Calculated properties

Cl3 Rb1 V1 in P6_3/mmc, #194 by DFT-PBE => ρ_calc 3.01 g/cc, energy above the convex hull of competing phases -48 meV atom⁻¹, cohesive energy Ec 3.68 eV per atom